[ωB97M-V//ωB97X-D3(BJ)] ligand-exchange pathway from SiHCl3 + GeH4 to SiH2Cl2 + GeH3Cl in the gas phase: κ_Eckart (highest TS, 100 °C) = 1.1, κ_Eckart (highest TS, 200 °C) = 1, κ_Eckart (highest TS, 300 °C) = 1, κ_Eckart (highest TS, 400 °C) = 1
[ωB97M-V//ωB97X-D3(BJ)] protolytic elimination of HF from AlFI2 + HI to form AlI3 in the gas phase: κ_Eckart (highest TS, 100 °C) = 1, κ_Eckart (highest TS, 200 °C) = 1, κ_Eckart (highest TS, 300 °C) = 1, κ_Eckart (highest TS, 400 °C) = 1
[ωB97M-V//ωB97X-D3(BJ)] gas-phase oxidative addition Pt(CH3)2(cod) + PH3 → PtH(CH3)2(PH2)(cod), cod: 1,5-cyclooctadiene: κ_Eckart (highest TS, 100 °C) = 1, κ_Eckart (highest TS, 200 °C) = 1, κ_Eckart (highest TS, 300 °C) = 1, κ_Eckart (highest TS, 400 °C) = 1
[ωB97M-V//ωB97X-D3(BJ)] the gas-phase protolysis HfCl4 + (CH3)3CNH2 → Hf((CH3)3CNH)Cl3 + HCl: κ_Eckart (highest TS, 100 °C) = 1, κ_Eckart (highest TS, 200 °C) = 1, κ_Eckart (highest TS, 300 °C) = 1, κ_Eckart (highest TS, 400 °C) = 1
[ωB97M-V//ωB97X-D3(BJ)] the gas-phase oxidative addition Rh(C2H4)2(acac) + GeH4 → RhH(C2H4)2(GeH3)(acac), acac: acetylacetonate: κ_Eckart (highest TS, 100 °C) = 1, κ_Eckart (highest TS, 200 °C) = 1, κ_Eckart (highest TS, 300 °C) = 1, κ_Eckart (highest TS, 400 °C) = 1
[ωB97M-V//ωB97X-D3(BJ)] the gas-phase silylation W((CH3)3CN)2(N(CH3)2)2 + Si2H6 → W((CH3)3CN)2(N(CH3)2)(SiH3) + SiH3N(CH3)2: κ_Eckart (highest TS, 100 °C) = 1, κ_Eckart (highest TS, 200 °C) = 1, κ_Eckart (highest TS, 300 °C) = 1, κ_Eckart (highest TS, 400 °C) = 1
[ωB97M-V//ωB97X-D3(BJ)] Ni(acac)2 + NH2 → Ni(CH3C(O)CHC(CH2)O)(acac) + NH3 in the gas phase, acac: acetylacetonate: κ_Eckart (highest TS, 100 °C) = 9.2, κ_Eckart (highest TS, 200 °C) = 3.9, κ_Eckart (highest TS, 300 °C) = 2.5, κ_Eckart (highest TS, 400 °C) = 2
[ωB97M-V//ωB97X-D3(BJ)] gas-phase reaction Si(CH3)3(NHSi(CH3)3) + Si(NH2)(OSiH3)3 → Si(CH3)3(NH2) + Si(CH3)3(NHSi(OSiH3)3), second reactant: a molecular model of an amino group on oxide; surface modeled: silicon oxynitride: κ_Eckart (highest TS, 100 °C) = 1, κ_Eckart (highest TS, 200 °C) = 1, κ_Eckart (highest TS, 300 °C) = 1, κ_Eckart (highest TS, 400 °C) = 1
[ωB97M-V//ωB97X-D3(BJ)] the gas-phase ligand exchange IrCl(CO)3 + SiH2I2 → IrI(CO)3 + SiH2ClI: κ_Eckart (highest TS, 100 °C) = 1, κ_Eckart (highest TS, 200 °C) = 1, κ_Eckart (highest TS, 300 °C) = 1, κ_Eckart (highest TS, 400 °C) = 1
[ωB97M-V//ωB97X-D3(BJ)] gas-phase reaction MoH2Cp2 + Si(OH)(NH2)3 → MoH2(OSi(NH2)3)Cp + CpH, second reactant: a molecular model of a silanol on nitride; surface modeled: silicon nitride (remark: another of the model's groups binds in the highest saddle, which may lie too low): κ_Eckart (highest TS, 100 °C) = 3.1
[ωB97M-V//ωB97X-D3(BJ)] gas-phase reaction Hf(MeCp)2(CH3)2 + HOSiH2OSiH2OH → Hf(OSiH2OSiH2OH)(MeCp)2(CH3) + CH4, path: direct proton transfer from the second OH; second reactant: a molecular model of a pair of neighbouring silanols; surface modeled: silica: κ_Eckart (highest TS, 100 °C) = 1.1, κ_Eckart (highest TS, 200 °C) = 1, κ_Eckart (highest TS, 300 °C) = 1, κ_Eckart (highest TS, 400 °C) = 1
[ωB97M-V//ωB97X-D3(BJ)] gas-phase silylation reaction TaI5 + Si2Cl6 → Ta(SiCl3)I4 + SiCl3I: κ_Eckart (highest TS, 100 °C) = 1, κ_Eckart (highest TS, 200 °C) = 1, κ_Eckart (highest TS, 300 °C) = 1, κ_Eckart (highest TS, 400 °C) = 1
[ωB97M-V//ωB97X-D3(BJ)] gas-phase protolysis Ni(CH2CHCH2)Cp + CH3SH → Ni(CH2CHCH2)(CH3S) + CpH: κ_Eckart (highest TS, 100 °C) = 1, κ_Eckart (highest TS, 200 °C) = 1, κ_Eckart (highest TS, 300 °C) = 1, κ_Eckart (highest TS, 400 °C) = 1
[ωB97M-V//ωB97X-D3(BJ) (ωB97X-V for some structures)] gas-phase reaction MoOCl4 + Si(CH3)(OSiH3)3 → Mo(OSi(OSiH3)3)(CH3)Cl4, second reactant: a molecular model of a methyl; surface modeled: a low-k organosilicate: κ_Eckart (highest TS, 100 °C) = 1.1, κ_Eckart (highest TS, 200 °C) = 1, κ_Eckart (highest TS, 300 °C) = 1, κ_Eckart (highest TS, 400 °C) = 1
[ωB97M-V//ωB97X-D3(BJ)] gas-phase protolysis Ti(CH3)2Cp2 + HCl → Ti(CH3)2CpCl + CpH: κ_Eckart (highest TS, 100 °C) = 1, κ_Eckart (highest TS, 200 °C) = 1, κ_Eckart (highest TS, 300 °C) = 1, κ_Eckart (highest TS, 400 °C) = 1
[ωB97M-V//ωB97X-D3(BJ)] gas-phase abstraction TiCpCl3 + SiCl3 → TiCpCl2 + SiCl4: κ_Eckart (highest TS, 100 °C) = 1, κ_Eckart (highest TS, 200 °C) = 1, κ_Eckart (highest TS, 300 °C) = 1, κ_Eckart (highest TS, 400 °C) = 1
[ωB97M-V//ωB97X-D3(BJ)] gas-phase reaction MoH2Cp2 + SiF(OH)(OSiH3)2 → MoH(OSiF(OSiH3)2)Cp2 + H2, second reactant: a molecular model of a silanol beside a fluoride; surface modeled: silica: κ_Eckart (highest TS, 100 °C) = 1.3, κ_Eckart (highest TS, 200 °C) = 1.1, κ_Eckart (highest TS, 300 °C) = 1.1, κ_Eckart (highest TS, 400 °C) = 1.1
[ωB97M-V//ωB97X-D3(BJ)] ligand-exchange pathway from HfH2F2 + SiH4 to HfH3F + SiH3F in the gas phase: κ_Eckart (highest TS, 100 °C) = 1, κ_Eckart (highest TS, 200 °C) = 1, κ_Eckart (highest TS, 300 °C) = 1, κ_Eckart (highest TS, 400 °C) = 1
[ωB97M-V//ωB97X-D3(BJ)] homogeneous gas reaction Pt(CH3)2(CO)2 + O → Pt(CH2)(CH3)(CO)2 + OH (abstraction by O): κ_Eckart (highest TS, 100 °C) = 2.1, κ_Eckart (highest TS, 200 °C) = 1.7, κ_Eckart (highest TS, 300 °C) = 1.4, κ_Eckart (highest TS, 400 °C) = 1.3
[ωB97M-V//ωB97X-D3(BJ)] gas-phase ligand exchange Sc(acac)3 + BH3 → ScH(acac)2 + BH2OC(CH3)(CHC(CH3)(O)), acac: acetylacetonate: κ_Eckart (highest TS, 100 °C) = 1.2, κ_Eckart (highest TS, 200 °C) = 1.1, κ_Eckart (highest TS, 300 °C) = 1.1, κ_Eckart (highest TS, 400 °C) = 1.1
[ωB97M-V//ωB97X-D3(BJ)] the gas-phase insertion TiI4 + GeH2 → Ti(GeH2I)I3: κ_Eckart (highest TS, 100 °C) = 1, κ_Eckart (highest TS, 200 °C) = 1, κ_Eckart (highest TS, 300 °C) = 1, κ_Eckart (highest TS, 400 °C) = 1
[ωB97M-V//ωB97X-D3(BJ)] ligand-exchange pathway from Pt(CH2CHCH2)2 + BH3 to PtH(CH2CHCH2) + BH2CH2CHCH2 in the gas phase: κ_Eckart (highest TS, 100 °C) = 1, κ_Eckart (highest TS, 200 °C) = 1, κ_Eckart (highest TS, 300 °C) = 1, κ_Eckart (highest TS, 400 °C) = 1
[ωB97M-V//ωB97X-D3(BJ)] the gas-phase protolysis TaBr3I2 + HI → TaBr2I3 + HBr: κ_Eckart (highest TS, 100 °C) = 1.2, κ_Eckart (highest TS, 200 °C) = 1.1, κ_Eckart (highest TS, 300 °C) = 1.1, κ_Eckart (highest TS, 400 °C) = 1.1
[ωB97M-V//ωB97X-D3(BJ)] protolytic elimination of CH4 from Pt(CH3)Cl(CO)2 + HCl to form PtCl2(CO)2 in the gas phase: κ_Eckart (highest TS, 100 °C) = 1.5, κ_Eckart (highest TS, 200 °C) = 1.3, κ_Eckart (highest TS, 300 °C) = 1.2, κ_Eckart (highest TS, 400 °C) = 1.1